{"compound": "gaseous GaCl(OiPr)", "system": "name: chloro(isopropoxo)gallium", "method": "CCSD(T)//ωB97X-D3(BJ)", "remark": "not checked against measurements; the ion is at best metastable", "adiabatic ionization energy [eV]": 7.43}
{"compound": "gaseous WF5(OiPr)", "system": "name: pentafluoro(isopropoxo)tungsten", "method": "B2GP-PLYP-D3(BJ)//ωB97X-D3(BJ)", "remark": "not checked against measurements; the ion is at best metastable", "adiabatic ionization energy [eV]": 10.69}
{"compound": "gaseous SnCl2(NEtMe)", "system": "name: dichloro(ethylmethylamido)tin", "method": "B2GP-PLYP-D3(BJ)//ωB97X-D3(BJ)", "remark": "not checked against measurements; the ion is at best metastable", "adiabatic ionization energy [eV]": 7.87}
{"compound": "gaseous CrS3", "system": "name: chromium trisulfide", "method": "ωB97M-V//ωB97X-D3(BJ)", "remark": "not checked against measurements; unsure, as CCSD(T) disagrees; spin-contaminated", "AIE (cation rearranges) [eV]": 7.08}
{"compound": "gaseous IrCl(OH)", "system": "name: chloro(hydroxo)iridium", "method": "ωB97M-V//ωB97X-D3(BJ)", "remark": "not checked against measurements; a ground state's spin is unsure; spin-contaminated", "adiabatic ionization energy [eV]": 9.50}
{"compound": "gaseous ZnMe(NCO)", "system": "name: (isocyanato)(methyl)zinc", "method": "PBE0-D3(BJ)//ωB97X-D3(BJ)", "remark": "not checked against measurements", "adiabatic ionization energy [eV]": 10.18, "adiabatic electron affinity E_ea [eV]": 0.27, "VDE (anion) [eV]": 1.35}
{"compound": "gaseous Al(NH2)", "system": "name: amidoaluminium", "method": "r2SCAN-D4//ωB97X-D3(BJ)", "remark": "not checked against measurements", "adiabatic ionization energy [eV]": 8.20}
{"compound": "gaseous NbCl3(NCO)", "system": "name: trichloro(isocyanato)niobium", "method": "ωB97M-V//ωB97X-D3(BJ)", "remark": "not checked against measurements", "adiabatic ionization energy [eV]": 7.67}
{"compound": "gaseous GaMe2(OMe2)", "system": "name: (dimethyl ether)dimethylgallium", "method": "ωB97M-V//ωB97X-D3(BJ)", "remark": "not checked against measurements", "adiabatic ionization energy [eV]": 4.83}
{"compound": "gaseous C5Me5", "system": "name: pentamethylcyclopentadienyl radical", "method": "B2GP-PLYP-D3(BJ)//ωB97X-D3(BJ)", "adiabatic ionization energy [eV]": 6.71, "adiabatic electron affinity E_ea [eV]": 1.31}
{"compound": "gaseous ZnCl2(AsH3)", "system": "name: (arsine)dichlorozinc", "method": "ωB97M-V//ωB97X-D3(BJ)", "remark": "not checked against measurements; DFT may falsely share the charge between the ion's pieces", "adiabatic IE to a weakly bound cationic complex of fragments [eV]": 9.42}
{"compound": "gaseous AlHMe", "system": "name: hydrido(methyl)aluminium", "method": "ωB97M-V//ωB97X-D3(BJ)", "adiabatic ionization energy [eV]": 6.45}
{"compound": "gaseous Al(NEt2)3", "system": "name: tris(diethylamido)aluminium", "method": "B2GP-PLYP-D3(BJ)//ωB97X-D3(BJ)", "remark": "not checked against measurements", "adiabatic ionization energy [eV]": 7.10}
{"compound": "gaseous HfF4(OH2)", "system": "name: aquatetrafluorohafnium", "method": "r2SCAN-D4//ωB97X-D3(BJ)", "remark": "not checked against measurements; DFT may falsely share the charge between the ion's pieces", "adiabatic IE to a weakly bound cationic complex of fragments [eV]": 11.76}
{"compound": "gaseous ReOF2", "system": "name: difluorooxorhenium", "method": "CCSD(T)//ωB97X-D3(BJ)", "remark": "not checked against measurements; a ground state's spin is unsure", "adiabatic ionization energy [eV]": 9.63, "adiabatic electron affinity E_ea [eV]": 1.67}
{"compound": "gaseous 4-MeOC6H4NH2", "system": "name: 4-methoxyaniline", "method": "r2SCAN-D4//ωB97X-D3(BJ)", "adiabatic ionization energy [eV]": 6.79}
{"compound": "gaseous AuBr2", "system": "name: gold dibromide", "method": "B2GP-PLYP-D3(BJ)//ωB97X-D3(BJ)", "remark": "not checked against measurements; includes a large, rough spin-orbit shift; a ground state's spin is unsure; the ion may have a lower form", "AIE (cation rearranges) [eV]": 10.26}
{"compound": "gaseous SbCl2(PH3)", "system": "name: dichloro(phosphine)antimony", "method": "ωB97M-V//ωB97X-D3(BJ)", "remark": "not checked against measurements", "adiabatic ionization energy [eV]": 6.85}
{"compound": "gaseous GaH2Et", "system": "name: ethyldihydridogallium", "method": "CCSD(T)//ωB97X-D3(BJ)", "remark": "not checked against measurements", "adiabatic ionization energy [eV]": 8.85, "adiabatic electron affinity E_ea [eV]": 0.16, "VDE (anion) [eV]": 0.79}
{"compound": "gaseous RhS2", "system": "name: rhodium disulfide", "method": "ωB97M-V//ωB97X-D3(BJ)", "remark": "not checked against measurements; unsure, as CCSD(T) disagrees; a ground state's spin is unsure; a species has a lower, rearranged form", "AIE (cation rearranges) [eV]": 6.68}
{"compound": "gaseous WI5", "system": "name: tungsten pentaiodide", "method": "ωB97M-V//ωB97X-D3(BJ)", "remark": "not checked against measurements; unsure, as CCSD(T) disagrees; a ground state's spin is unsure; the ion may have a lower form", "adiabatic ionization energy [eV]": 8.21}
{"compound": "gaseous MgFCl", "system": "name: chlorofluoromagnesium", "method": "r2SCAN-D4//ωB97X-D3(BJ)", "remark": "not checked against measurements", "adiabatic ionization energy [eV]": 11.35, "vertical electron affinity [eV]": 0.50, "adiabatic electron affinity E_ea [eV]": 1.00, "VDE (anion) [eV]": 1.68}
{"compound": "gaseous MoO", "system": "name: molybdenum monoxide", "method": "ωB97M-V//ωB97X-D3(BJ)", "remark": "a ground state's spin is unsure", "adiabatic ionization energy [eV]": 7.53}
{"compound": "gaseous CuF(OH)", "system": "name: fluoro(hydroxo)copper", "method": "B2GP-PLYP-D3(BJ)//ωB97X-D3(BJ)", "remark": "not checked against measurements; a ground state's spin is unsure", "adiabatic ionization energy [eV]": 11.10}